formula, functional, remark, log10(kd/s⁻¹) for desorption at 200 °C, log10(kd/s⁻¹) for desorption at 300 °C, log10(kd/s⁻¹) for desorption at 400 °C
CH3Br on Si-terminated TiSi(210) (b < c < a setting), detailed balance with unit sticking on rev-vdW-DF2, this method missed its lab check on binding energies, 7.3, 8.6, 9.5
CO2* on Si-terminated CoSi2(111), detailed balance with unit sticking on rev-vdW-DF2, this method missed its lab check on binding energies, 9.8, 11.0, 11.9
C2H6 adsorbed on the Ru (10-11) facet, detailed balance with unit sticking on rev-vdW-DF2, this method missed its lab check on binding energies, 11.0, 11.5, 11.9
"NH3/PtSi(011), Si-terminated, axes b < a < c", detailed balance with unit sticking on optB88-vdW//rev-vdW-DF2, the same calculation in rev-vdW-DF2 missed its lab check on binding energies, 4.6, 6.5, 7.8
BH2Cl adsorbed on the Mo (321) facet, detailed balance with unit sticking on rev-vdW-DF2, "this method missed its lab check on binding energies; some starts fell apart, so it may be short-lived", -10.8, -5.9, -2.6
adsorbed Ni(PF3)4 on the Ni-terminated (100) surface of δ-Ni2Si (axis convention b < a < c), detailed balance with unit sticking on optB88-vdW//rev-vdW-DF2, "the same calculation in rev-vdW-DF2 missed its lab check on binding energies; some starts fell apart, so it may be short-lived", 10.0, 11.3, 12.2
Al(CH3)Cl2 adsorbed on the Cu (111) facet, detailed balance with unit sticking on optB88-vdW//rev-vdW-DF2, the same calculation in rev-vdW-DF2 missed its lab check on binding energies, 4.2, 6.3, 7.8
TiBr3 adsorbate on γ-phase TiAl(110) with Al termination, detailed balance with unit sticking on rev-vdW-DF2, this method missed its lab check on binding energies, -11.7, -6.6, -3.1